Simulation summary

1. fluorinated bixbyite Y2O3(111), with 3.1 bridging F per nm², surface Y atom (bonded to 5 O, and to 2 O of the adsorbate; 1.4 Å below the adsorbate-free surface's top heavy atom) beside reacted acetylacetone (enol) (split into C5H7O2 (on Y) and H (on O)), coverage 0.52 per nm²: HSE06 ΔSCF on r2SCAN+rVV10 geometries (remark: its lab check passed, but had no case like this; its calibration, in a metal, may not carry over; other products may be lower; less sure for a transition metal in a compound) core-level Y 3d5/2 binding energy (from the vacuum level of the adsorbate-free surface, calibrated to one measured line) 161.55 eV